DFT results

## orthorhombic Au₂RuReNb₂(100) surface [#51]
r2SCAN results
remark: on (100), O next to Nb, H to Nb and Re
r2SCAN activation energy for dissociation of adsorbed H₂O: 0.42 eV
E_TS for H₂O dissociation in r2SCAN: -0.51 eV
r2SCAN energy of H₂O fragments coadsorbed on neighboring sites: -2.05 eV

## Ba2Gd2Co6Si6I [I4/mmm]
r2SCAN results
total magnetic moment per atom: 0.00 Bohr magnetons per atom

## tetragonal Al₂MgTe₄(101) surface [#82]
r²SCAN+rVV10 results
specific surface energy: 0.58 J m-2

## monoclinic barium orthotitanate
r2SCAN results
enthalpy of formation: -3.29 eV/atom
expt.: formation enthalpy = -2233.4 kJ/mol (monoclinic, 298 K)